Crystal & Symmetry & Case & Functional & Remark & Result \\
\hline
the reaction NbBr5* → NbBr4* + Br* on Si-terminated NbSi2(10-12) precovered with 5.2 I per nm² & - & 1.53 nm² cell & rev-vdW-DF2 & this method missed its lab check on clean surfaces' barriers; the saddle has no imaginary mode on a rigid slab; the surface itself rearranges; the layer rearranges into a higher form than its reference, and a lower one may exist & E_TS − E(gas-phase reactant) 0.24 eV \\
corundum (Al2O3) & - & Mg-vacancy pair (Mg_Al–V_Al), most stable configuration of each charge state & DD-r2SCAN & the spin is unsure; the supercell may bias an open shell's anisotropy; not checked against measurements & minimum eigenvalue of the elastic dipole tensor P(q = -1), electron chemical potential at the VBM (positive for a defect that expands the host) -2.2 eV; elastic dipole P_mid (intermediate eigenvalue, positive for outward expansion of the crystal), charge -1, E_F = VBM 13.6 eV; largest principal value of the elastic dipole tensor in charge state -1 with the Fermi level at the VBM (positive for lattice expansion) 21.2 eV \\
gaseous ZnH(SMe) & - & name: hydrido(methanethiolato)zinc & G0W0@ωB97X-D3(BJ)//ωB97X-D3(BJ) & not checked against measurements & ionization energy of occupied level 2, counted from the highest, degenerate levels grouped 10.1 eV; ionization energy of occupied level 3, counted from the highest, degenerate levels grouped 12.0 eV; ionization energy of occupied level 4, counted from the highest, degenerate levels grouped 12.7 eV; ionization energy of occupied level 5, counted from the highest, degenerate levels grouped 15.0 eV; ionization energy of occupied level 6, counted from the highest, degenerate levels grouped 15.1 eV; ionization energy of occupied level 7, counted from the highest, degenerate levels grouped 17.4 eV \\
amorphous In-Ga-Zn oxide (In:Ga:Zn = 4:2:3) & - & O atom (neighbours Zn at 1.94 Å (which has 4 O), Zn at 2.06 Å (4 O), In at 2.15 Å (5 O), In at 2.21 Å (5 O)), defect-free, quenched sample 5, 1 eV broadening, energy scale calibrated to ZnO's measured peak & r2SCAN with half a core hole & such values missed their lab check; a learned potential made the glass & X-ray absorption onset E_onset at the O K edge (0.25 Mb criterion) 531.29 eV; O K-edge XAS centroid (528–548 eV) 538.73 eV; O K-edge XANES peak energy (peak 1 of 4) 533.5 eV; hν at the 2nd of 4 O K-edge absorption maxima 535.2 eV; O K-edge photoabsorption peak location (no. 3 of 4) 538.5 eV; location of the 4th of 4 maxima in the O K-edge absorption cross-section 546.1 eV \\
O interstitial near the amorphous HfO2/amorphous In3GaZn2O8 interface & - & site 1.4 Å deep on the a-HfO2 side of interface 2, coordination 2 Hf + 1 O for q = 0, 2 Hf + 1 Zn for q = -2 & DFT (r2SCAN) & one site in one model; one charge is only metastable; the defect moves or rebonds away from this site; not converged with the cell's size; the same calculation in HSE06 missed its lab check & ε(0/-1) − E_VBM, a-In3GaZn2O8 1.45 eV \\
amorphous In-Ga-Zn oxide (In:Ga:Zn = 1:1:4) & - & defect-free, quenched sample 5 & r2SCAN ΔSCF & such values missed their lab check; a learned potential made the glass & shift in mean XPS binding energy difference (O 1s − In 3d), referenced to crystalline In2O3 0.17 eV; average O 1s − Ga 2p core-level binding energy difference minus that of crystalline β-Ga2O3 -0.14 eV; shift in mean XPS binding energy difference (O 1s − Zn 2p), referenced to crystalline ZnO -0.27 eV \\
ZrHfO4 & Pc & Ga-vacancy pair (Ga_Hf–V_O), polar orthorhombic phase, Hf and Zr in alternate (001) planes, charge 0, spin 1/2, on the O site with 2 Hf and 1 Zr at a mean 2.11 Å, about C1 symmetry, nucleus: O with 1 Hf at 2.03 Å, 1 Ga at 2.05 Å and 1 Zr at 2.15 Å, 2.05 Å from the atom with the most spin & PBEsol on HSE06 geometries & this charge is never the stable one & ¹⁷O hyperfine coupling (A_xx + A_yy + A_zz)/3 -67.7 MHz; A_dip(¹⁷O) (A∥ = A_iso + 2A_dip) -11.9 MHz; electric quadrupole interaction constant eQV_zz/h of O-17 -2.55 MHz; Voronoi spin population of the atom 0.093 electrons \\
Co2Si & Pnma & disorder due to antisite defects, chemical long-range order 0.74 (1 ordered, 0 random), started with aligned moments, no lattice vibrations, averaged over all directions, both spin channels combined as parallel resistors & PBEsol + Kubo-Greenwood & not checked against measurements; may be somewhat high, as the method gives the perfect crystal a resistivity too; spin mixing could raise it; the host has few or slow carriers, so it may be off severalfold; any ferromagnetism of this host is weak, and may not be real & residual electrical resistivity 160 μΩ·cm \\
an O vacancy with added H near the interface of amorphous ZrO2 on amorphous Al2O3 & - & 0.9 Å into the amorphous Al2O3 from interface 1 & HISS & one site in one model; shallow levels aren't counted; the passivant doesn't stay bonded at the defect; a nearby site is lower; a lower state of another sort isn't counted; includes a wider rearrangement of the stack; its depth differs with its charge & stable charge state at the a-ZrO2 VBM 3 e; q at E_F = E_CBM of amorphous ZrO2 0.00 e \\
monoclinic ZrO2 & P21/c & Nb-Sr pair (Nb_Zr–Sr_Zr), most stable configuration of each charge state & DFT (r2SCAN) & its two charges lie on unlike sites or axes; not checked against measurements & transition level ε(-1/-2) measured from the VBM 3.59 eV; shift per unit pressure of the (-1/-2) defect level measured from the valence band edge, E_T − E_V 12 meV/GPa; d[E_C − ε(-1/-2)]/dP -12 meV/GPa \\
V_Ga near the interface of pseudomorphic Al0.25Ga0.75N on GaN(0001) & - & GaN (0001) Ga-face against Al0.25Ga0.75N, interface 1, 6.2 Å into GaN, site bonded to 4 N & TASK & one site in one model; a broken-symmetry spin state; the same calculation in HSE06 missed its lab check & effective electron correlation energy, U_eff, of the defect in charge state 0 0.83 eV \\
gas-phase reaction SnH2Cl2 + H2 → SnH3Cl + HCl & - & - & CCSD(T)//ωB97X-D3(BJ) & - & ΔH of reaction at 298 K 72.4 kJ/mol \\
La2O3 with an amorphous structure & - & reaction La-O + NH3 → La-NH2 + H-O of one molecule with one La-O bond, at a typical 2.46 Å La–O bond (attacked La with CN = 7 to O, leaving O bound to 4 La, angles 104°, 106° and 135° to the bond), final state & r2SCAN+rVV10 & a learned potential made the glass; other bonds change too; the attacked bond doesn't fully break & La···O separation of the attacked centre and the leaving atom 2.65 Å; La–N_mol distance at the attacked La 2.79 Å; distance between the N of the molecule and the transferred H 3.81 Å; O(leaving)–H(transferred) distance 0.99 Å \\
glassy Ga2O3 & - & O atom (neighbours Ga at 1.84 Å (which has 4 O), Ga at 1.86 Å (4 O), Ga at 1.87 Å (3 O); 2.72 Å from the defect) at interstitial H (charge -1; as H on metal; nearest metals Ga at 1.5 Å, Ga at 2.6 Å, Ga at 2.6 Å, Ga at 2.7 Å and Ga at 3.4 Å) & LAK ΔSCF on r2SCAN geometries & not checked against measurements; a learned potential made the glass; usually not the lowest form at this charge; without the cell's charged background, about 0.2 eV higher per unit of positive charge & O 1s chemical shift in binding energy, referenced to the average of all O sites in the defect-free film 0.08 eV \\
the reaction HCOOH* → HCO* + OH* on Rh(111) precovered with 1.9 (Cp) per nm² & - & 1.57 nm² cell & r2SCAN+rVV10//rev-vdW-DF2 & not checked against measurements; an adsorbed state may be short-lived; the slab's lower magnetic state isn't used & reaction energy E_rxn, non-interacting separate adsorbates -0.32 eV \\
amorphous Ta2O5 bearing 4.7 OH groups per square nanometer & - & Cl atom (bonded to Mo; accepting an H bond from O; Cl-Mo 2.36 Å) of intact adsorbed MoO2Cl2, adsorbed at a surface density of 0.79 × 10¹⁴ per cm² & PBEsol ΔSCF on r2SCAN+rVV10 geometries & its lab check passed, but had no case like this; one small patch, and a learned potential made the glass; the surface is metastable, as it has a lower form & binding energy E_b of the chlorine 2p3/2 level with respect to the vacuum level of the surface without adsorbates (calibrated to one measured line) 203.40 eV \\